First-principles data

| Compound | Case | Functional | Remark | Result |
|---|---|---|---|---|
| Cl substituting for Rh at the Σ5 (310)[001] symmetric tilt grain boundary in CsCl-type RhAl | one solute atom per 0.84 nm² | PBEsol | not checked against measurements | segregation energy from a substitutional site in bulk RhAl (negative if bound) (most stable site) -2.04 eV |
| Co-for-Al substitution at the coincidence-site-lattice interface of RhAl(110) with O-terminated α-quartz SiO2(0001) | substituting on the most open Al site, one solute atom per 1.25 nm², matched at 10:6 surface cells, rotated by 0°, SiO2 strained by 0.9% and -1.1% | r2SCAN | not checked against measurements; an idealized interface, with no sites tried inside the SiO2; the partner has distorted | segregation energy from a substitutional site in bulk RhAl (negative if bound) 0.72 eV |